Computed values

Sr2(CN2)F2 [P-3m1, no. 164], 300 K | r2SCAN meta-GGA | median phonon mean free path for heat conduction 31 nm | median τ of heat-carrying phonons 9.9 ps
amorphous Se81Ga19 | r2SCAN meta-GGA | ε_s 10.439
Fe2Pd9Au [P4/mmm, no. 123] | r2SCAN meta-GGA | Au-site V_zz 3.18 ×10²¹ V/m² | EFG asymmetry (Au) 0.00 | abs(C_Q) for Au 42.1 MHz | highest pure quadrupole resonance frequency of gold 21.0 MHz
LaNb2Os2 [I4/mmm, no. 139] | r2SCAN meta-GGA | Os-site V_zz -24.4 ×10²¹ V/m² | EFG asymmetry (Os) 0.00 | abs(C_Q) for Os 508 MHz | highest pure quadrupole resonance frequency of osmium 254 MHz
amorphous O66.67Ti33.33, germanium-on-titanium substitution (Ge(Ti)) | HSE06 hybrid DFT (remark: this method failed its lab check; a learned potential made the glass; the carrier often lies away from the defect) | σ of ε(-1/-2) − E_VBM over sites 0.08 eV
Zr3TaFe8 [R3m, no. 160] | r²SCAN + SOC | tantalum orbital moment m_orb for S ∥ c 0.007 μB | Ta orbital magnetic moment (spin quantization axis along a) -0.004 μB
BABF [P-62c, no. 190], conduction electrons | r²SCAN + SOC | max. power factor/τ (Seebeck magnitude ≥ 100 μV/K, T = 900 K) 14 ×10¹⁰ W/(m K² s)
silicon ditelluride (10-10)/zinc selenide (110) | r²SCAN+rVV10 | shortest distance across the interface 3.56 angstrom | potential step due to the interface dipole -0.07 eV
amorphous Ni61Zr21Hf18 | r2SCAN meta-GGA (remark: a learned potential made the glass; the density missed its lab check) | elastic modulus 89.814 GPa | mean coordination by solid-angle shells 11.977 | mean bond length by solid-angle shells 2.752 Å
monoclinic double perovskite Sr2HoNbO6 | r2SCAN meta-GGA | m*_pol (electron) 1.9 m0
SrNbIr [P4/nmm, no. 129] | r2SCAN meta-GGA | Ir-site V_zz -13.7 ×10²¹ V/m² | EFG asymmetry (Ir) 0.00 | abs(C_Q) for Ir 270 MHz | highest pure quadrupole resonance frequency of iridium 135 MHz
Mg2MnPd4Sb [R-3m, no. 166] | r²SCAN + SOC | manganese orbital moment m_orb for S ∥ c 0.011 μB | Mn orbital magnetic moment (spin quantization axis along a) 0.013 μB